SrVS3 (Pm-3m), on the lattice of SrSiS3 / r2SCAN meta-GGA / second-order elastic constant C44 38.89 GPa / largest atomic spin magnetic moment 1.145 μ_B / Poisson's ratio from the Hill-averaged bulk and shear moduli 0.404
Rb2MgCl2Br2 (I4/mmm) / SevenNet-l3i5 (machine-learned potential) / second-order elastic constant C44 2.66 GPa / Poisson's ratio from the Hill-averaged bulk and shear moduli 0.333 / longitudinal wave speed cL in a polycrystal 2.870 km/s / transverse wave speed cT in a polycrystalline solid 1.438 km/s / θD^el 151.2 K